First-principles data

MoN2 (Fd-3m) / BLYP (remark: without LO-TO splitting) / highest zone-center phonon 1114 cm-1
CsRb3Tl2Ag2Te4 (Pm) / r2SCAN (remark: without LO-TO splitting) / highest zone-center phonon 137 cm-1
Ni2As (Immm) / PBEsol (remark: without LO-TO splitting) / highest zone-center phonon 284 cm-1
rubidium hexafluoroplatinate(IV) (Fm-3m) / r2SCAN (remark: without LO-TO splitting) / highest zone-center phonon 586 cm-1